formula & case & functional & remark & result \\
\hline
a-InGaZnO$_{4}$ model prepared by cooling at 3 K/ps & O atom (bonded to 1 In and 3 Zn; 3.92 Å from the defect) at an O vacancy (charge +2; the missing O was bonded to 3 In and 1 Zn; nearest metals In at 2.2 Å, In at 2.3 Å, In at 2.6 Å, Zn at 2.7 Å and Ga at 3.1 Å) & r2SCAN & not checked against measurements; a learned potential made the glass; without the cell's charged background, about 0.2 eV higher per unit of positive charge; with the core hole its sign may differ & initial-state ΔBE(O 1s) vs. the O mean in the defect-free film 0.22 eV; initial-state O 1s core-level binding energy shift relative to the same atom in the defect-free structure 0.28 eV \\
amorphous In-Ga-Zn-O (In:Ga:Zn = 1:2:1) & O atom (bonded to 2 In, 1 Ga and 1 Zn; 3.61 Å from the defect) at an O vacancy holding one H (charge -1; as H on metal; the missing O was bonded to 2 In and 1 Ga; nearest metals Ga at 1.6 Å, In at 1.9 Å, In at 2.3 Å, In at 3.2 Å and Zn at 3.3 Å) & r2SCAN & not checked against measurements; a learned potential made the glass; metals trap two of the electrons, and in HSE06 such forms are almost never as stable as charge +1; without the cell's charged background, about 0.2 eV higher per unit of positive charge; with the core hole its sign may differ & initial-state ΔBE(O 1s) vs. the O mean in the defect-free film -0.05 eV; initial-state O 1s core-level binding energy shift relative to the same atom in the defect-free structure -0.06 eV \\
amorphous In-Ga-Zn-O (In:Ga:Zn = 2:1:3) & O atom (bonded to 2 In and 2 Zn; 2.95 Å from the defect) at an O vacancy holding two H (charge +2; as one H on metal and a hydroxyl; the missing O was bonded to 1 In and 3 Zn; nearest metals Zn at 1.7 Å, Zn at 2.2 Å, Zn at 2.2 Å, In at 2.5 Å and Zn at 3.0 Å) & r2SCAN & not checked against measurements; a learned potential made the glass; without the cell's charged background, about 0.2 eV higher per unit of positive charge; with the core hole its sign may differ & initial-state ΔBE(O 1s) vs. the O mean in the defect-free film 0.11 eV; initial-state O 1s core-level binding energy shift relative to the same atom in the defect-free structure 0.26 eV \\
amorphous In-Ga-Zn oxide (In:Ga:Zn = 2:1:1) & O atom (bonded to 3 In and 1 Ga; 3.84 Å from the defect) at interstitial H (charge -1; as H on metal; nearest metals Ga at 1.6 Å, In at 2.1 Å, Ga at 2.9 Å, Ga at 3.3 Å and Ga at 3.7 Å) & r2SCAN & not checked against measurements; a learned potential made the glass; usually not the lowest form at this charge; includes a lasting rearrangement of the glass; without the cell's charged background, about 0.2 eV higher per unit of positive charge; with the core hole its sign may differ & initial-state ΔBE(O 1s) vs. the O mean in the defect-free film 0.43 eV; initial-state O 1s core-level binding energy shift relative to the same atom in the defect-free structure -0.03 eV \\
indium gallium oxide (amorphous, 3 In per 1 Ga) & O atom (bonded to 3 In; 3.78 Å from the defect) at interstitial H (charge +1; as a hydroxyl; nearest metals In at 2.6 Å, In at 2.6 Å, Ga at 2.8 Å, In at 2.8 Å and In at 3.2 Å) & r2SCAN & not checked against measurements; a learned potential made the glass; includes a lasting rearrangement of the glass; without the cell's charged background, about 0.2 eV higher per unit of positive charge; with the core hole its sign may differ & initial-state ΔBE(O 1s) vs. the O mean in the defect-free film -0.10 eV; initial-state O 1s core-level binding energy shift relative to the same atom in the defect-free structure -0.05 eV \\
amorphous In-Ga-Zn-O (In:Ga:Zn = 3:1:2) & O atom (neighbours Zn at 1.96 Å (which has 5 O), In at 2.05 Å (5 O), In at 2.07 Å (5 O)), melt-quench model no. 4, without defects & r2SCAN & not checked against measurements; a learned potential made the glass & initial-state ΔBE(O 1s) vs. the O mean in the defect-free film -0.70 eV \\
amorphous In-Ga-Zn-O (In:Ga:Zn = 1:3:2) & O atom (bonded to 2 Ga and 1 Zn; 3.84 Å from the defect) at interstitial H (charge -1; as a hydroxyl; nearest metals Ga at 2.4 Å, In at 2.7 Å, In at 2.8 Å, Ga at 3.1 Å and Zn at 3.4 Å) & r2SCAN & not checked against measurements; a learned potential made the glass; metals trap two of the electrons, and in HSE06 such forms are almost never as stable as charge +1; without the cell's charged background, about 0.2 eV higher per unit of positive charge; with the core hole its sign may differ & initial-state ΔBE(O 1s) vs. the O mean in the defect-free film 0.11 eV; initial-state O 1s core-level binding energy shift relative to the same atom in the defect-free structure 0.03 eV \\